First-principles data

[HSE06] C12H12BIN8Pb in P-1, #2, (011) face, I (out of CNH3I) termination above H, Pb, C (out of C2H), N, half a plane of H, CH (out of C2H), NH, C, C2N, CNH3 (out of CNH3I) and CH, from the bulk band edges: ionization energy = 5.7 eV
[r2SCAN+rVV10] Ag2In2TeSe3 in C2, #5, (001) face, Se termination above In, from the bulk band edges: ionization energy = 5.6 eV
[r2SCAN] 6H-SiC, (11-20) face, SiC termination above SiC, from the bulk band edges: ionization energy = 6.1 eV; vs measured: SiC (cubic, F-43m): ionisation energy = 7 eV (photoemission threshold)
[HSE06] CsLiCdP2O7 in Pmc2_1, #26, (210) face, half a plane of O termination above half a plane of Cs2Li4O4, half a plane of O and O, from the bulk band edges: ionization energy = 7.7 eV
[r2SCAN] Cu3VTe3S in R3m, #160, (10-11) face, half a plane of Cu termination above 2 Te, from the bulk band edges: ionization energy = 4.2 eV
[r2SCAN] Sr6Pt(CN2)2N3 in P2_12_12, #18, (010) face, N termination above C, N and Sr, from the bulk band edges: ionization energy = 3.1 eV
[r2SCAN] Ca4TiN4 in P-1, #2, (101) face, Ca termination above CaN, from the bulk band edges: ionization energy = 2.0 eV
[HSE06] TlMoO2(PO4) in Fddd, (111) surface, ending in O over O and TlO, from the bulk band edges: ionization energy = 8.3 eV
[HSE06] 6H-ZnS, (21-30) face, ZnS termination above ZnS, from the bulk band edges: ionization energy = 6.9 eV; vs measured: ZnS (phase not stated): ionisation energy = 7.5 eV
[r2SCAN+rVV10] ordered GeTe0.25Se0.75 in Pmn2_1, #31, (010) face, 2 Ge termination above 2 Se, from the bulk band edges: ionization energy = 4.5 eV
[r2SCAN] La3Gd5O12 in I2_12_12_1, #24, (111) face, 2 O termination above O, from the bulk band edges: ionization energy = 5.5 eV
[r2SCAN] Zr3(AsO4)4(O2)2 in P-1, #2, (1-11) face, O (out of 3 O) termination above 2 O (out of 3 O) and O, from the bulk band edges: ionization energy = 7.4 eV
[HSE06] antifluorite Rb2Se in Fm-3m, (110) surface, ending in half a plane of Rb2Se over Rb2Se, from the bulk band edges: ionization energy = 4.1 eV
[HSE06] Y4Zr3O12 in P1, #1, (10-2) face, 2 O termination above 4 O, from the bulk band edges: ionization energy = 7.3 eV
[HSE06] Mg2CdZnS4 in I-42m, (110) surface, ending in CdZnS2 over S, from the bulk band edges: ionization energy = 7.2 eV
[HSE06] TeSe2 in R-3m, #166, (10-110) face, Se termination above Te, from the bulk band edges: ionization energy = 5.5 eV
[HSE06] LaAgOS in P4/nmm, #129, (101) face, La termination above AgO, from the bulk band edges: ionization energy = 4.0 eV
[HSE06] Cu2Ga2TeSe3 in C2, (110) surface, ending in Se over Ga and Se, from the bulk band edges: ionization energy = 5.6 eV
[HSE06] Eu2PdH4 in Pnma, #62, (100) face, half a plane of Eu2H2 termination above Eu, 3 H, Pd, Pd, 3 H, Eu and Eu2H2, from the bulk band edges (remark: The ionisation energy lies outside the usual range, so it may be wrong): ionization energy = 2.5 eV
[r2SCAN] Sr3Si4P6 in P2_1/m, #11, (10-1) face, SrSi termination above 2 P, from the bulk band edges: ionization energy = 3.0 eV
[HSE06] Nb2Rh2GaSb in I-42d, #122, (001) face, 2 Rh termination above Nb2GaSb, from the bulk band edges: ionization energy = 4.7 eV
[r2SCAN+U] Sr3YFeO6 in R-3c, #167, (10-11) face, half a plane of Fe termination above O, from the bulk band edges: ionization energy = 4.8 eV
[HSE06] CdZn4O5 in I-4m2, (100) surface, ending in CdZn4O5 over CdZn4O5, from the bulk band edges: ionization energy = 6.7 eV
[r2SCAN+rVV10] Ca2Bi in I4/mmm, #139, (101) face, half a plane of Ca termination above Ca and Bi, from the bulk band edges: ionization energy = 2.8 eV